compound  system  method  Bader charge of the Sb atom (in the top atomic layer) [e]  Bader charge of the Sb atom (in the second atomic layer) [e]  Bader charge of the Sb atom (in the third atomic layer) [e]  Bader charge of the Sb atom (in the fourth atomic layer) [e]  Bader charge of the Sb atom (in the sixth atomic layer) [e]
clean (110)-oriented AlAs surface  neutral Sb atom on As's site, 1.36 nm² cell  r2SCAN+rVV10  -1.65  -1.92  -1.93  -1.93  -1.95